compound, symmetry, system, functional, result
S₂SeTeZn₄, "Cm, no. 8", +1.2% [100] uniaxial strain, Stillinger-Weber (force field), "elastic strain energy 0.927 meV atom⁻¹; σ (uniaxial, tension positive) 1.089 GPa"
Co₂GaSc₃, "P4/mmm, no. 123", -, LDA, electronic DOS in a window of about ±0.2 eV centered on the Fermi energy 0.635 states/eV per atom; spin polarization around the Fermi energy 12.61 %; largest single-site spin moment (m_max) 0.304 μ_B
HfRhNiCu, Pmmm, -1.6% biaxial strain in the (001) plane, r2SCAN, longest Cu–neighbour distance in the first coordination sphere 2.773 Å; out-of-plane strain ε_⊥ for the (001) orientation 1.676 %
In3BP4, Pmm2, on the lattice of Ga3BP4, r2SCAN+SOC, calculated band gap 0.16 eV